r2SCAN predicts that Ba6PdAu [R-3] has a nearest-neighbour Ba–Pd distance of 3.19 Å and a nearest-neighbour Ba–Au distance of 3.29 Å. r2SCAN gives Cd3TeO6 [R-3] a nearest-neighbour Te–O distance of 1.94 Å and a nearest-neighbour Cd–O distance of 2.25 Å. r2SCAN predicts that Ba$_8$AgSn$_2$ [C2/m] has a nearest-neighbour Ba–Sn distance of 3.52 Å and a nearest-neighbour Ba–Ag distance of 3.53 Å. r2SCAN predicts that La2AuZn4Ga3 [P-4m2] has a nearest-neighbour Zn–Ga distance of 2.47 Å, a nearest-neighbour Au–Zn distance of 2.59 Å and a nearest-neighbour La–Ga distance of 3.30 Å. r2SCAN+rVV10 predicts that Rb$_2$NaIrCl$_6$ [P-3m1] has a nearest-neighbour Ir–Cl distance of 2.37 Å, a nearest-neighbour Na–Cl distance of 2.69 Å and a nearest-neighbour Rb–Cl distance of 3.38 Å. r2SCAN+U gives BaW(PO$_4$)$_2$ [C2/m] a nearest-neighbour P–O distance of 1.51 Å, a nearest-neighbour W–O distance of 1.97 Å and a nearest-neighbour Ba–O distance of 2.78 Å. r2SCAN predicts that La$_6$Pt$_4$Bi [Cmcm] has a nearest-neighbour La–Pt distance of 2.86 Å and a nearest-neighbour La–Bi distance of 3.33 Å. r2SCAN predicts that ordered Rb$_2$Ge$_{0.5}$Si$_{0.5}$O$_3$ [Cm] has a nearest-neighbour Si–O distance of 1.60 Å, a nearest-neighbour Ge–O distance of 1.71 Å and a nearest-neighbour Rb–O distance of 2.78 Å. r2SCAN predicts that CaLaNi$_8$C$_2$ [P6/mmm] has a nearest-neighbour Ni–C distance of 1.94 Å, a Ni–Ni nearest-neighbor distance of 2.52 Å, a nearest-neighbour Ca–Ni distance of 2.83 Å and a nearest-neighbour La–Ni distance of 2.91 Å. r2SCAN gives TaNb2B6 [P6/mmm] a B–B nearest-neighbor distance of 1.79 Å, a nearest-neighbour Ta–B distance of 2.43 Å and a nearest-neighbour Nb–B distance of 2.44 Å. r2SCAN gives ErPaN$_2$Se [I4mm] a nearest-neighbour Pa–N distance of 2.17 Å, a nearest-neighbour Er–N distance of 2.26 Å and a nearest-neighbour Er–Se distance of 3.33 Å. r2SCAN+rVV10 predicts that Sn$_2$Te$_2$Se [R-3m] has a nearest-neighbour Sn–Te distance of 2.93 Å and a nearest-neighbour Sn–Se distance of 2.98 Å. r2SCAN predicts that BaPu(BO$_3$)$_2$ [R-3] has a nearest-neighbour B–O distance of 1.38 Å, a nearest-neighbour Pu–O distance of 2.23 Å and a nearest-neighbour Ba–O distance of 2.76 Å. r2SCAN predicts that PaGeO$_4$F [C2/m] has a nearest-neighbour Ge–O distance of 1.72 Å, a nearest-neighbour Pa–O distance of 2.09 Å and a nearest-neighbour Pa–F distance of 2.31 Å. r2SCAN+rVV10 predicts that PuP$_2$O$_6$F$_2$ [C2/m] has a nearest-neighbour P–O distance of 1.51 Å, a nearest-neighbour P–F distance of 1.55 Å and a nearest-neighbour Pu–O distance of 2.22 Å. r2SCAN gives Pt$_8$Al$_2$Ge [C2/m] a nearest-neighbour Pt–Ge distance of 2.47 Å and a nearest-neighbour Pt–Al distance of 2.52 Å. r2SCAN predicts that Mn2SnS4 [P2/m] has a nearest-neighbour Mn–S distance of 2.42 Å and a nearest-neighbour Sn–S distance of 2.70 Å. r2SCAN+rVV10 gives K$_2$TlNpTe$_4$ [P2/m] a nearest-neighbour Np–Te distance of 3.11 Å, a nearest-neighbour Tl–Te distance of 3.11 Å and a nearest-neighbour K–Te distance of 3.46 Å. r2SCAN predicts that Y$_5$NpN$_6$ [C2/m] has a nearest-neighbour Np–N distance of 2.40 Å and a nearest-neighbour Y–N distance of 2.44 Å. r2SCAN gives Ti2CoGa [P4/mmm] a nearest-neighbour Ti–Co distance of 2.61 Å and a nearest-neighbour Ti–Ga distance of 2.72 Å. r2SCAN gives SrNpIrO$_6$ [P-31c] a nearest-neighbour Ir–O distance of 2.00 Å, a nearest-neighbour Np–O distance of 2.09 Å and a nearest-neighbour Sr–O distance of 2.51 Å. r2SCAN+rVV10 predicts that La$_6$CSe$_5$ [C2/m] has a nearest-neighbour La–C distance of 2.74 Å and a nearest-neighbour La–Se distance of 3.01 Å. r2SCAN predicts that Cr$_4$MnGa [C2/m] has a Cr–Cr nearest-neighbor distance of 2.54 Å, a nearest-neighbour Cr–Mn distance of 2.57 Å and a nearest-neighbour Mn–Ga distance of 2.60 Å. r2SCAN gives Cu$_6$AuIn [P-6m2] a Cu–Cu nearest-neighbor distance of 2.54 Å, a nearest-neighbour Cu–Au distance of 2.68 Å and a nearest-neighbour Cu–In distance of 2.68 Å.